Computed values

formula & case & method & remark & ΔG at 25 °C [kJ/mol] \\
\hline
the aqueous reaction H10F2N4Si4 (SMILES F[Si]1(F)N[SiH2]N[SiH2]N[SiH2]N1) + H2O → SiF2(OH)(NHSiH2NHSiH2NHSiH2NH2) & undissociated molecules at 1 mol/L in pure water, no explicit solvent & DLPNO-CCSD(T)/CBS//B3LYP-D4 plus ωB97M-V/SMD solvation & checked against only a few measurements & -15.2 \\
the aqueous reaction S(O)2(OH)(OOH) + SiH2(OH)(AsH2) → H2SO4 + SiH2(OH)(OAsH2) & undissociated molecules at 1 mol/L in pure water, no explicit solvent & ωB97M-V/C-PCM//B3LYP-D4 & checked against only a few measurements & -402.5 \\
reaction H2O + Si(OH)3(SiH2SiH3) → Si(OH)4 + Si2H6 in aqueous solution & undissociated molecules at 1 mol/L in pure water, no explicit solvent & PBE0-D3(BJ)/SMD//B3LYP-D4 & checked against only a few measurements & -107.1 \\
reaction CH3C(O)OOH + Si(OH)(GeH3)2(SiH3) → CH3COOH + Si(OH)(GeH3)(SiH3)(OGeH3) in aqueous solution & undissociated molecules at 1 mol/L in pure water, no explicit solvent & DLPNO-CCSD(T)/CBS//B3LYP-D4 plus ωB97M-V/SMD solvation & checked against only a few measurements & -450.9 \\
reaction Si(OH)(NH2)2(OSiH3) + H2O2 → Si(OH)(NH2)2(OOH) + SiH3(OH) in aqueous solution & undissociated molecules at 1 mol/L in pure water, no explicit solvent & r2SCAN-D4/SMD//B3LYP-D4 & checked against only a few measurements & 21.8 \\
reaction H2O + Ti(OH)3(OSiF3) → SiF3(OH) + Ti(OH)4 in aqueous solution & undissociated molecules at 1 mol/L in pure water, no explicit solvent & LC-ωPBE-D3(BJ)/SMD//B3LYP-D4 & checked against only a few measurements & 19.3 \\
aqueous-phase reaction between HF and Si(NH2)3(NHSi(OH)3) producing Si(NH2)4 and SiF(OH)3 & undissociated molecules at 1 mol/L in pure water, no explicit solvent & DLPNO-CCSD(T)/CBS//B3LYP-D4 plus ωB97M-V/SMD solvation & checked against only a few measurements; the continuum hydrates HF too weakly & -67.8 \\
reaction H2O2 + Si(OSiH3)4 → Si(OOH)(OSiH3)3 + SiH3(OH) in aqueous solution & undissociated molecules at 1 mol/L in pure water, no explicit solvent & ωB97M-V/C-PCM//B3LYP-D4 & checked against only a few measurements & 32.2 \\
reaction HF + GeH(GeH3)(SiH3)2 → GeF(GeH3)(SiH3)2 + H2 in aqueous solution & undissociated molecules at 1 mol/L in pure water, no explicit solvent & ωB97M-V/C-PCM//B3LYP-D4 & checked against only a few measurements & -18.7 \\
reaction HCl + Ge(OH)(GeH3)2(OGeH3) → GeH3(OH) + GeCl(OH)(GeH3)2 in aqueous solution & undissociated molecules at 1 mol/L in pure water, no explicit solvent & PBE0-D3(BJ)/SMD//B3LYP-D4 & checked against only a few measurements & -57.6 \\
reaction H3PO4 + SiF3(OGa(OH)2(H2O)) → SiF3(OP(O)(OH)2) + Ga(OH)3(H2O) in aqueous solution & undissociated molecules at 1 mol/L in pure water, no explicit solvent & ωB97M-V/C-PCM//B3LYP-D4 & checked against only a few measurements & 46.1 \\
aqueous reaction CH3C(O)OOH + H16GeO2Si9 (SMILES [OH][Ge]1([OH])[SiH]2[SiH2][SiH]3[SiH2][SiH]([SiH2]2)[SiH2][SiH]1[SiH2]3) → CH3COOH + H16GeO3Si9 (SMILES [OH][Ge]1([OH])[O][SiH]2[SiH2][SiH]3[SiH2][SiH]([SiH2]2)[SiH2][SiH]1[SiH2]3) & undissociated molecules at 1 mol/L in pure water, no explicit solvent & LC-ωPBE-D3(BJ)/SMD//B3LYP-D4 & checked against only a few measurements & -429.1 \\